First-principles data

compound & symmetry & system & functional & result \\
\hline
Pd2GeSi & Pmn21 & In substituting for Ge, 25% In & rev-vdW-DF2 & electronic DOS in a window of about ±0.4 eV centered on the Fermi energy 0.276 states/eV per atom \\
AlMo$_4$Mg & C2/m & neutral $\mathrm{Al_{Mg}}$, pure-element reservoirs, 36-atom supercell & PET-OMat-S (machine-learned potential) & formation energy -1.38 eV \\